| formula | symmetry | system | method | remark | result |
|---|---|---|---|---|---|
| gas-phase electron-impact dissociative ionization SiF3I + e⁻ → I⁺ + SiF3 + 2e⁻ | - | - | r2SCAN-D4//ωB97X-D3(BJ) | not checked against measurements | thermodynamic threshold (T = 0 K) 13.68 eV |
| amorphous Si3N4 with 4.3 NH2 and 4.3 NH per nm², carrying the product of N-H* + Mo(NtBu)2(NMe2)2 → N-Mo(NtBu)2(NMe2)* + HNMe2 | - | H2 adsorbed, in-plane cell area 2.33 nm², pressure of the gas 10 Pa | transition-state theory on ωB97M-V//r2SCAN+rVV10 | not checked against measurements; one patch of a glass that a learned potential made; the slab has a lower form | base-10 logarithm of the equilibrium fractional coverage of the intact adsorbate at 250 °C, without reactions -7.5 |
| gaseous Pt(CO)2(NCMe) | - | name: (acetonitrile)dicarbonylplatinum | ωB97M-V without VV10//ωB97X-D3(BJ) | - | permanent dipole moment 8.06 D |
| corundum-type Ga2O3 | - | Ni_{Ga} defect | r2SCAN with HSE06 band edges | this method missed its lab check on levels | zero-phonon line (ZPL) for electron capture at q = 0 2.32 eV; lattice relaxation energy for electron capture by the 0 charge state 1.04 eV; ⟨ħω⟩ (e⁻ capture, initial q = 0) 71 meV; lower bound on the HR factor for electron capture at charge 0 14.8; classical NMP barrier (e⁻ capture, initial charge state 0) 0.39 eV; full width at half maximum of the emission band at 300 K for electron capture at charge 0 0.68 eV |
| cerium-doped Hf0.5Zr0.5O2 in the polar Pca2_1 phase, Ce on 6.25% of cation sites | - | (001) film, 0% biaxial strain, Hf15Zr15Ce2O64 SQS cell, homogeneous polarization switching via Pbcm with O crossing the cation planes | LDA | not checked against measurements | energy barrier for polarization reversal 148.3 meV per formula unit; total energy change on polarization reversal with the dopant configuration frozen 0.0 meV per formula unit; switched charge density along c divided by two (P_s) 68.8 μC/cm² |
| CuAl | C2/m | Co_{Cu} defect, Cu 2a site, β = 125° | r²SCAN | not checked against measurements | formation energy above that of the most favorable Co site, at the Cu-rich extreme where the formation energy of a native defect falls to zero 0.29 eV; formation energy above that of the most favorable Co site, at the Al-rich extreme where the formation energy of a native defect falls to zero 0.29 eV; formation energy above that of the most favorable Co site, for chemical potentials at the middle of their allowed range 0.29 eV |
| bare Ru(0001) | - | reaction HfCp(NMe2)3 → C11H22HfN3* + H* (by C-H scission; HfCp(NMe2)3 = (cyclopentadienyl)tris(dimethylamido)hafnium) at a full inhibitor layer of methanethiol (bound by MeSH → CH3S* + ½ H2; 6.3 per nm²), less one molecule per cell,, 1.57 nm² cell | optB88-vdW//r2SCAN+rVV10 | not checked against measurements; the inhibitors move aside, over an unknown barrier | TS energy relative to separated reactants -0.02 eV; ΔE‡ (from the adsorbed state) 0.86 eV; inhibitor-induced shift in transition-state energy (inhibited minus uninhibited surface, each at its best site) 2.16 eV; reaction energy to the adsorbed products, relative to the separated reactants -0.38 eV |
| solid phase of Mn(CO)4(NO) | - | molecular crystal, sp. gr. C2/c, Z(primitive) = 2 | PBE0-D4//rev-vdW-DF2 | the same calculation in rev-vdW-DF2 missed its lab check on differences between like compounds; melting and decomposition are ignored; this method overstates metal-organics' vapor pressures, on average over tenfold; the crystal's bond lengths may be wrong, to judge by measurements | common logarithm of the equilibrium vapor pressure in Pa at -125 °C -5.3; common logarithm of the equilibrium vapor pressure in Pa at -75 °C -0.1; common logarithm of the equilibrium vapor pressure in Pa at -25 °C 3.0; common logarithm of the equilibrium vapor pressure in Pa at 25 °C 5.0; temperature at which the vapour pressure of the solid reaches 1 Torr 232 K |
| Rh at an Pd site in a-Pd80Si20 | - | site-averaged | r²SCAN | a learned potential made the glass | Bader charge on the Rh atom -0.43 e; V_Bader(Rh) 16.2 Å^3; magnetic moment per Rh atom 0.0 μ_B; shortest interatomic distance from Rh 2.32 Å |
| gaseous InEtCl2 | - | name: dichloro(ethyl)indium | ωB97X-D3(BJ) | - | distance between the central In atom and a coordinating C atom 2.128 Å; distance between the central In atom and a coordinating Cl atom 2.320 Å; minimum bond angle θ(C–In–Cl) 121 deg; max. bond angle C-In-Cl 127 deg; angle between two In–Cl bonds 111 deg |
| TiO2 (anatase, 8 f.u.) with Ti partially replaced by 1 Ga and 1 Ta | - | lowest-energy arrangement identified, zero stress, space group P-42m, ideal anatase setting with a ≤ b, monodomain, clamped (constant-strain) response at 0 K | r2SCAN+rVV10 with PBEsol's Born charges and ε∞ | this method missed its lab check | ΔD/(ε_0 ΔE) along b between E = ±1 MV/cm 46.6; induced polarization ΔP along b at E = 1 MV/cm 4.04 μC/cm²; W_st (1 MV/cm, E ∥ b) 2.01 J/cm³ |
| indium zinc oxide (amorphous, 1 In per 3 Zn) | - | Zn atom (bonded to 4 O at 1.92 to 2.04 Å), pristine structure from quench run 3 | LAK on r2SCAN geometries | such values missed their lab check; a learned potential made the glass | zinc-67 quadrupolar coupling C_Q 25.7 MHz |
| TiF2* decomposition to TiF* + F* on the Si termination of C49-TiSi2(021) in the a < c < b cell setting | - | - | rev-vdW-DF2 | - | stretched Ti-F bond length in the TS geometry (bond breaking) 1.95 Å; ν‡ (magnitude of the imaginary frequency, fixed slab) 115 cm-1; q_ads(TS), net Bader charge 0.24 e; ΔZPE‡ (forward) -0.03 eV |
| indium zinc oxide (amorphous, 1 In per 1 Zn) | - | Zn atom (bonded to 4 O; 3.14 Å from the defect) at an O vacancy (charge +2; the missing O was bonded to 2 In and 2 Zn; nearest metals Zn at 2.1 Å, In at 2.3 Å, In at 2.5 Å, Zn at 3.0 Å and Zn at 3.1 Å) | HSE06 on r2SCAN geometries | such values missed their lab check; a learned potential made the glass | zinc-67 quadrupolar coupling C_Q 30.9 MHz |
| gas-phase dissociative ionization e⁻ + HfPh(OMe)3 → Hf(OMe)3 + Ph⁺ + 2 e⁻ | - | - | B2GP-PLYP-D3(BJ)//ωB97X-D3(BJ) | not checked against measurements | thermodynamic threshold (T = 0 K) 12.12 eV |
| amorphous InGaZnO4 with a low mass density of 5.24 g cm⁻³ | - | O atom (neighbours Ga at 1.84 Å (which has 4 O), Zn at 1.88 Å (3 O), In at 2.15 Å (5 O); 2.98 Å from the defect) at an O vacancy (charge +2; the missing O was bonded to 1 In, 1 Ga and 1 Zn; nearest metals In at 2.2 Å, Zn at 2.2 Å, Ga at 2.8 Å, Zn at 3.1 Å and In at 3.5 Å) | LAK with a full core hole on r2SCAN geometries | such values missed their lab check; a learned potential made the glass; includes a lasting rearrangement of the glass | O K-edge absorption onset shift relative to the same atom without the defect 0.16 eV; O K-edge NEXAFS centroid shift referenced to the same atom without the defect 0.07 eV |
| Y-doped rocksalt GaN with 25% of the cation sites substituted | - | zero external stress, random alloy modelled by one Ga36Y12N48 SQS | r2SCAN+rVV10 | this method missed its lab check | total energy difference with respect to the wurtzite phase 516.2 meV per formula unit |
| Si_Hf point defect in Pca21-HfO2, located at the 90° domain wall (head-to-tail configuration, wall plane (011)) | - | b–c twin boundary via (a,c,b), defect with q = 0 at (0, 0, 0) in nonpolar parent coordinates, areal defect density 1/(74 Å²), boundary migrates with O remaining in the same cation tetrahedron | r2SCAN+rVV10 | not checked against measurements; the wall slides freely from some places; only estimated from the clean wall's barrier | highest overall energy barrier for domain-wall motion past the defect in the easier direction 0.621 eV; maximum cumulative energy rise as the domain wall passes the defect, harder direction 0.622 eV |
| 4H-SiC | P63mc | interstitial Ti, 4H polytype, charge +3, spin 1/2, about Cs symmetry, nucleus: Si with 4 C at 1.77 to 2.04 Å and 1 Ti at 2.31 Å, 2.31 Å from the atom with the most spin, mean of 2 alike | HSE06 | - | spin-up minus spin-down electron count in the atom's Voronoi cell 0.012 electrons; integrated s spin density inside the atomic PAW sphere -0.001 electrons; d-orbital spin population in the atom's PAW sphere 0.005 electrons |
| slab of Ge(111) whose top-layer atoms are each capped with one Cl | - | etch step (*Ge)3GeCl + NH3(g) → (*Ge)3Ge(NH2) + HCl(g) (NH3 replacing Cl), supercell cross-section 1.25 nm² | HSE06-D3(BJ)//r2SCAN+rVV10 | not checked against measurements; other bonds change too | ΣE(isolated products) − ΣE(isolated reactants) 0.62 eV; final-state energy relative to the separated reactants (products still adsorbed) 0.33 eV; desorption energy E_des of the volatile product 0.30 eV |
| conversion of AlF* + H* to Al* + HF* over the rhodium (211) surface | - | - | optB88-vdW//rev-vdW-DF2 | this method puts whole depositions too far uphill | reaction energy at infinite separation of the adsorbed species 1.91 eV |
| gas-phase reaction HfI4 + HF → HfFI3 + HI | - | - | transition-state theory on CCSD(T)//PBE0-D3(BJ) | not checked against measurements; the barrier from the reactants' complex may be much higher | log10 of the reaction frequency per molecule (s⁻¹) in 100 Pa of co-reactant at 200 °C 1.7; log10 of the reaction frequency per molecule (s⁻¹) in 100 Pa of co-reactant at 300 °C 2.1; log10 of the reaction frequency per molecule (s⁻¹) in 100 Pa of co-reactant at 400 °C 2.3 |
| dissociation of adsorbed MoO2F2 into adsorbed MoO2F and F on H-precovered Mo(110) (10.7 H atoms per nm²) | - | cell cross-section 1.12 nm^2 | harmonic transition-state theory on rev-vdW-DF2 | this method missed its lab check on clean surfaces' barriers; may be too fast, as any rise to the separated fragments isn't counted | log10 of the rate constant of the forward reaction in s⁻¹ at 200 °C 8.5; log10 of the rate constant of the forward reaction in s⁻¹ at 300 °C 9.3; log10 of the rate constant of the forward reaction in s⁻¹ at 400 °C 9.9; log10 of the reactive sticking coefficient at 300 °C, neglecting site blocking by the layer 0.0 |
| 4-atom nickel cluster on the (0001) surface of cobalt | - | lowest-energy 3D or upright configuration | RPBE | - | shortest Ni-Ni distance in the cluster 2.35 Å; shortest distance to a surface Co atom 2.40 Å; cluster charge by Bader (QTAIM) partitioning -0.04 e; Hirshfeld-partitioned net spin moment on the supported cluster 3.5 μ_B; E_adh (vs. isolated cluster at its as-adsorbed geometry, positive if bound) 6.41 eV |